Computed values

Mg2NiZnGeSi [Pmm2], (001) surface, no spin
functional: r²SCAN
E_surf: 0.87 J/m^2

Ti3W [Fm-3m], (110) surface
functional: r²SCAN
vacuum work function: 4.19 eV

tetragonal XeF2 (xenon(II) fluoride) [#139], (211) surface plane
functional: r2SCAN+rVV10
E_surf: 0.17 J/m^2

InS [I4/mcm]
functional: r²SCAN
mass per unit volume: 4.76 g cm⁻³
formation energy with respect to competing phases: 132 meV/atom
E_coh: 3.25 eV atom⁻¹
expt.: InS (Pnnm): density 5.18 g/cm³

Ac2O3 [P-3m1], temperature: 300, mass of: O, mass: 4.0
functional: Boltzmann equation in r2SCAN, with O's mass set to 4
share of κ_lat due to interband phonon tunnelling at 300 K (r2SCAN, Boltzmann equation, mass substitution on one element): 3.00 %
four-phonon contribution to the total scattering rate of heat-carrying phonons at 300 K with one element's mass modified (BTE, r2SCAN): 16.0 %
mean free path above which phonons carry half of the heat at 300 K (Boltzmann transport equation, r²SCAN, altered mass for one element): 18.6 nm
κL along a at 300 K (BTE, r2SCAN, one element's mass modified): 6.27 W m⁻¹ K⁻¹
κL along b at 300 K (r2SCAN, phonon BTE, modified mass for one element): 6.27 W m⁻¹ K⁻¹
r²SCAN Boltzmann transport lattice thermal conductivity κ_lat along c at 300 K with an artificial mass for one element: 5.31 W m⁻¹ K⁻¹

orthorhombic Fe2Ir [#63]
functional: Meep, on r2SCAN
dense-line contrast of the mask: 93.8 %
reticle-induced offset in best focus between two pitches: 11.8 nm

ZnGa2GeN4 [Pmn21], temperature: 300
functional: Boltzmann equation in the hybrid HSE06
orientation-averaged phonon thermal conductivity at 300 K calculated with the HSE06 hybrid functional: 93.0 W m⁻¹ K⁻¹
lattice thermal conductivity along the least conductive direction at 300 K (BTE, HSE06): 89.29 W m⁻¹ K⁻¹
anisotropy factor κ_lat(max)/κ_lat(min) at T = 300 K from the BTE with the HSE06 hybrid functional: 1.10
average phonon linewidth-to-frequency ratio at 300 K from the Boltzmann transport equation with HSE06: 0.45 %
relative weight of the Wigner coherence term in κ_lat at 300 K (BTE with the HSE06 hybrid functional): 0.25 %

monoclinic NaCaTiV3Co4Sb6 [#6]
functional: r²SCAN
modulus of rigidity (G): 46 GPa
elastic modulus (E): 116 GPa

monoclinic Tl3FeS4 [#5], (110) surface plane
functional: r²SCAN
E_surf: 0.12 J/m^2

triclinic Mg2Zr7O16 [#2], temperature: 300
functional: Boltzmann equation in PET-MAD, on a structure that the potential relaxed and DFT didn't
average phonon thermal conductivity at 300 K from Boltzmann transport with an ML potential: 2.31 W m⁻¹ K⁻¹
lattice contribution to the thermal conductivity at 300 K, maximum over all directions (Boltzmann transport, machine-learnt potential): 2.67 W m⁻¹ K⁻¹
smallest principal value of the MLIP-based BTE lattice thermal conductivity tensor at 300 K: 2.09 W m⁻¹ K⁻¹
MLIP-based Boltzmann-transport lattice thermal conductivity anisotropy (highest/lowest direction) at 300 K: 1.28
isotopically pure mean κL at 300 K (MLIP, BTE): 2.32 W m⁻¹ K⁻¹
average fractional linewidth Γ/ω at T = 300 K from the phonon BTE with an ML potential: 3.71 %

orthorhombic Pd3Zn4 [#71], (110) surface plane
functional: r²SCAN
E_surf: 1.25 J/m^2

tetragonal CdP2 (cadmium diphosphide) [#98]
functional: r²SCAN
incompressibility: 53 GPa

γ-lithium metaborate, temperature: 300
functional: r²SCAN
lattice contribution to the c-axis thermal conductivity at 300 K from Boltzmann transport theory at the r2SCAN level: 37.74 W m⁻¹ K⁻¹

tetragonal LaCu2Sn2 [#129]
functional: r2SCAN, for the best-conducting or the mean polarisation
remark: above a zero of ε1 at 1.53 eV that is too damped to count
first plasmon energy Ep (best-conducting or mean polarisation): 13.20 eV

trigonal Na2SnNb3O9 [#158]
functional: r²SCAN
enthalpy of formation: -2.52 eV atom⁻¹

trigonal ReRuOsB6 [#164]
functional: r²SCAN
modulus of rigidity (G): 247 GPa
elastic modulus (E): 595 GPa

B2AsP [Pna21]
functional: r²SCAN
magnetic moment per atom: 0.00 Bohr magnetons per atom

triclinic Mg2Zr5O12 [#2]
functional: DD-RSH-CAM with spin-orbit coupling
calculated bandgap: 6.90 eV

tetragonal BiAl2S4 [#126]
functional: r²SCAN
remark: without LO-TO splitting
highest phonon wavenumber at q = 0 (without LO–TO splitting): 528 cm-1

monoclinic PbCoSiO4 [#4]
functional: Boltzmann equation in r2SCAN+U
remark: without scattering by spins
lattice thermal conductivity anisotropy κ_max/κ_min at 300 K (r2SCAN+U, BTE): 1.36
lattice thermal conductivity along the least conductive direction at 300 K (BTE, r2SCAN+U): 0.88 W m⁻¹ K⁻¹
κl,avg (300 K, phonon BTE, r2SCAN+U): 1.06 W m⁻¹ K⁻¹

cubic HfMnCo2 [#225]
functional: r²SCAN
atomic volume: 13.7 Å³ per atom

K3LiSi4 [P21/c]
functional: r²SCAN
atomic volume: 30.2 Å³ per atom

rhombohedral Ca2CuTa3N6 [#166]
functional: r2SCAN+rVV10, from the optical spectrum
free-carrier plasma energy: 4.24 eV

monoclinic BaLaMgTaO6 [#4]
functional: HSE06
calculated bandgap: 5.68 eV

tetragonal Be4AsTe3 [#121]
functional: r2SCAN+rVV10
mass per unit volume: 4.93 g cm⁻³
formation energy with respect to competing phases: 92 meV/atom
E_coh: 3.57 eV atom⁻¹
DOS at the Fermi level: 0.28 per eV per atom

TiNiH3 [Cmcm]
functional: r²SCAN
mass per unit volume: 5.36 g cm⁻³
formation energy with respect to competing phases: -11 meV/atom
E_coh: 3.61 eV atom⁻¹
DOS at the Fermi level: 0.32 per eV per atom

monoclinic Na8Pd4TeS7 [#6]
functional: rev-vdW-DF2
enthalpy of formation: -0.85 eV atom⁻¹

orthorhombic TiGeO4 [#65], temperature: 300, grain: 20
functional: Boltzmann equation in PET-MAD, on a structure that the potential relaxed and DFT didn't
direction-averaged κL for 20 nm grains at 300 K from the phonon BTE with an MLIP: 8.64 W m⁻¹ K⁻¹

tetragonal Dy2Pd2Pb [#127]
functional: r²SCAN
intrinsic resistivity at 300 K: 27.3 uOhm cm

Sc4GaS3 [Pm-3m]
functional: r²SCAN
magnetic moment per atom: 0.00 Bohr magnetons per atom

tetragonal MgOs2O6 [#136]
functional: HSE06
calculated bandgap: 1.51 eV

Sc3SiS2 [Immm]
functional: linear response in r2SCAN
electron-phonon coupling constant λ: 0.23